{"formula": "wurtzite beryllium oxide", "sg": "P6₃mc, no. 186", "case": "substitutional B on the Be site (BBe), charge -3, atom: Be with 3 O at 1.62 to 1.70 Å, 1 B at 1.77 Å and 2 Be at 2.12 to 2.28 Å, 1.8 Å from the defect", "xc": "r2SCAN ΔSCF", "remark": "such values missed their lab check, which had only other elements; functionals differ on Be's initial-state shifts", "initial-state contribution to the Be 1s core-level shift relative to the perfect crystal [eV]": -2.47, "screening contribution to the Be 1s binding-energy shift with respect to the pristine crystal [eV]": -0.65}
{"formula": "β-Ga2O3", "sg": "C2/m", "case": "Be on Ga's site next to S on O's site, charge +3, on the O site with 4 Ga at 1.87 to 2.07 Å and the Ga site with 6 O at 1.94 to 2.07 Å, atom: Be with 3 O at 1.58 to 1.65 Å and 1 S at 2.12 Å, part of the defect", "xc": "r2SCAN ΔSCF", "remark": "such values missed their lab check, which had only other elements; functionals differ on Be's initial-state shifts", "initial-state contribution to the Be 1s core-level shift relative to substitutional Be on the Ga site in charge state -1 [eV]": 2.03, "final-state component of the Be 1s CLS (vs. Be_Ga with q = -1) [eV]": -0.34}
{"formula": "hexagonal gallium nitride", "case": "S-Be pair (SN–BeGa), charge 0, atom: Be with 3 N at 1.75 to 1.76 Å and 1 S at 2.14 Å, part of the defect", "xc": "r2SCAN ΔSCF", "remark": "such values missed their lab check, which had only other elements; functionals differ on Be's initial-state shifts", "initial-state contribution to the Be 1s core-level shift relative to substitutional Be on the Ga site in charge state -1 [eV]": 0.44, "final-state component of the Be 1s CLS (vs. Be_Ga with q = -1) [eV]": -0.01}